Calculated properties

crystal & case & method & nearest Al neighbor distance of the Ta solute [Å] & nearest Sc neighbor distance of the Ta solute [Å] & Bader charge of solute Ta [e] & Voronoi volume of the Ta solute [Å3] \\
\hline
Sc-site Ta at the [001] symmetric tilt Σ5 (310) boundary in the L1₂ intermetallic Al$_3$Sc & lowest-energy site, one solute atom per 1.06 nm² & r²SCAN & 2.78 & 3.44 & -0.77 & 16.7 \\